{"compound": "short-circuited Pt(111)/wurtzite AlN(0001)/Pt(111) capacitor", "system": "8 cation planes thick, fcc Pt strained to fit the film, abrupt single-domain model, with 1/3 N added for each outermost cation at its top interface, polarized away from the top interface", "method": "RPBE on r2SCAN+rVV10 geometries", "remark": "the same calculation in HSE06 missed its lab check; an electrode reconstructed", "n-type SBH (polarization away from the interface) [eV]": 2.20, "Φn (P pointing toward the interface) [eV]": 3.07, "Φp (P pointing away from the interface) [eV]": 2.16, "hole barrier height for polarization directed toward the interface [eV]": 1.30}
{"compound": "short-circuited metal-ferroelectric-metal stack of orthorhombic Pca2_1 HfO2(001) with LaO-terminated LaNiO3(001) on both sides", "system": "8 cation planes thick, cubic perovskite LaNiO3 strained to fit the film, abrupt single-domain model, polarization counted from cubic fluorite", "method": "self-consistent HSE06 on r2SCAN+rVV10 geometries", "remark": "the same calculation in HSE06 missed its lab check; the electrode is strained by up to 6.6%; an electrode reconstructed; a hybrid is unreliable in the metal", "n-type SBH (polarization away from the interface) [eV]": 3.70, "Φn (P pointing toward the interface) [eV]": 3.02, "Φp (P pointing away from the interface) [eV]": 2.39, "hole barrier height for polarization directed toward the interface [eV]": 3.07}
{"compound": "Mo/o-Hf0.5Zr0.5O2/Mo stack in short circuit ((001)-oriented Pca2_1 film, (110)-oriented metal)", "system": "8 cation planes thick, ordered alloy, at +1% biaxial strain, bcc Mo strained to fit the film, abrupt single-domain model, polarization counted from cubic fluorite", "method": "LDA on r2SCAN+rVV10 geometries", "remark": "the same calculation in HSE06 missed its lab check", "Φn (P pointing toward the interface) [eV]": 1.05}
{"compound": "W/o-Hf0.5Zr0.5O2/W stack in short circuit ((001)-oriented Pca2_1 film, (110)-oriented metal)", "system": "8 cation planes thick, ordered alloy, bcc W strained to fit the film, abrupt single-domain model, polarization counted from cubic fluorite, with Sr in place of all the outermost cations and 1 O removed for each outermost cation at its top interface, polarized toward the top interface", "method": "r2SCAN+rVV10", "remark": "the same calculation in HSE06 missed its lab check; the film became distorted at an interface", "n-type SBH (polarization away from the interface) [eV]": 1.89, "Φn (P pointing toward the interface) [eV]": 2.55, "Φp (P pointing away from the interface) [eV]": 2.75, "hole barrier height for polarization directed toward the interface [eV]": 2.10}